Computed values

Compound, Space group, Functional, Result
Ni6Zn3Al2Ge3, Ia-3, DFT (r2SCAN), B_0 153 GPa
Ba4Sc2Hf2O11, P4/mmm, DFT (r2SCAN), atomic volume 15.1 Å³ per atom
ordered In1.5Al0.5O3, R-3, "the study of doping limits (r2SCAN, against HSE06's band edges)", p-type Fermi-level pinning energy above the valence-band maximum 0.94 eV; n-type Fermi-level limit below E_C -1.38 eV
NiAuGa, P4mm, r2SCAN+rVV10, atomic volume 13.8 Å³ per atom